Simulation summary

Crystal  Symmetry  Functional  Calculated band gap E_g [eV]
hexagonal ScAuO2  P6_3/mmc, #194  hybrid DFT (HSE06)  3.01